Q: What does HSE06-D3(BJ)//r2SCAN+rVV10 give for the etch step (*O)2Si(OH)2 + H2O(g) + NH3(g) → (*O)Si(OH)3 + *OH + NH3(g) (H2O breaking the Si-O back bond, with NH3 as the proton's relay; once the site has reacted with 1 H2O) on noncrystalline SiO2 surface with 4.1 OH per 100 Å² (at the Si atom initially coordinated to four O atoms at 1.61, 1.63, 1.63 and 1.63 Å, breaking the 1.63 Å bond, 1.45 nm² supercell) (remark: r2SCAN+rVV10 missed its lab check on barriers; a higher saddle may lie on the way; one patch of a glass that a learned potential made; one site of one small amorphous model; the surface is metastable, as it has a lower form)?
A: The E_a (from the adsorbed state) is 1.23 eV, the ΔE‡ measured from the separated reactants is -0.36 eV, the reverse activation energy from an intermediate is 0.49 eV and the largest forward energy span between any two states of the reaction profile, including desorption is 1.43 eV.